{"formula": "ordered GeSe0.25S0.75", "sg": "P-1", "case": "P_Ge, ordered alloy, Wyckoff 2i, site coordination 2 S + 1 Se, d_avg = 2.47 Å", "xc": "r2SCAN+rVV10", "distance from the P atom to its nearest neighbour, S (charge -1) [Å]": 2.15, "displacement of the P atom from the lattice site (charge -1) [Å]": 0.84}
{"formula": "ordered ZnSe0.25S0.75", "sg": "P-43m", "case": "P_Se, ordered alloy", "xc": "DFT-r2SCAN", "remark": "this charge state isn't settled", "distance from the P atom to its nearest neighbour, S (charge +1) [Å]": 2.23, "displacement of the P atom from the lattice site (charge +1) [Å]": 0.84}